Simulation summary

Calculations on polar Pca2₁ Hf₀.₅Zr₀.₅O₂ with cation-site fractions of 3.12% Ge and 3.12% Ce (zero stress, single Hf₁₅Zr₁₅GeCeO₆₄ SQS, homogeneous polarization switching via Pbcm, O ions crossing the cation planes) with HSE06 on r2SCAN+rVV10 geometries yield a calculated band-gap energy (at the transition state) of 3.97 eV.

With PBEsol on HSE06 geometries, we obtain for a Ti substitutional on Si complexed with a P substitutional on Si (TiSi–PSi) in β-Si₃N₄ (q = -2, S = 1/2, approximately C1 symmetry) a N↑ − N↓ summed over all N atoms of 0.14 electrons, a N↑ − N↓ summed over all P atoms of 0.02 electrons, a N↑ − N↓ summed over all Si atoms of 0.11 electrons and a N↑ − N↓ summed over all Ti atoms of 0.73 electrons.

Calculations on the gas-phase silylation TaH3Cp2 + SiH4 → TaH3(SiH3)Cp + CpH with PW6B95-D3(BJ)//ωB97X-D3(BJ) (remark: not checked against measurements) yield a reaction enthalpy ΔHr (298 K) of 268.3 kJ/mol.

Calculations on the band of the antisymmetric Mo-O stretch of O bonded to Hf and Mo (one mode per cell) at the reacting site after the step O-H* + MoO2Cl2 → O-MoO2Cl* + HCl on a-HfO₂ surface at a coverage of 6.7 OH/nm² (computational cell 1.2 nm² in area) with r2SCAN+rVV10 (remark: one small patch, and a learned potential made the glass; the product may have lower forms) yield an average length of the bonds undergoing the stretching vibration of 1.787 Å and an axial component of the bond's Cartesian interatomic force constant of 29.6 eV/Å².